Compound; System; Theory; Remark; Ionisation energy [eV]
Ge2SSe; sheet, +1.2% biaxial strain in its plane; LDA; -; 4.68
Ge₂MoCrTe₆; two-dimensional (2D) nanosheet, +2% in-plane biaxial strain; r2SCAN; -; 5.54
ZrS₂; two-dimensional (2D) nanosheet; LDA; -; 6.50
BiSbSe₃; two-dimensional (2D) nanosheet; PBEsol+D3; doubtful; 5.76
MgMnBr₄; two-dimensional (2D) nanosheet; PBEsol; -; 5.93
TeI; two-dimensional (2D) nanosheet, +0.75% in-plane biaxial strain; r2SCAN; -; 5.64
Ga₃SbTe₆; two-dimensional (2D) nanosheet; PBEsol; doubtful; 4.74
BiSbIBr₅; two-dimensional (2D) nanosheet, +2.25% in-plane biaxial strain; HSE06@PBE; doubtful; 7.35
Hf₃S₄Se₂; two-dimensional (2D) nanosheet; rSCAN; -; 6.23
MnSb₂F₁₂; two-dimensional (2D) nanosheet, in-plane uniaxial ε = +1.5%, ⊥ shortest lattice translation; PBEsol; -; 7.92
GeSe; two-dimensional (2D) nanosheet, +1.5% in-plane biaxial strain; HSE06; -; 5.01
GeBi₂STe₃; two-dimensional (2D) nanosheet; PBE; doubtful; 5.23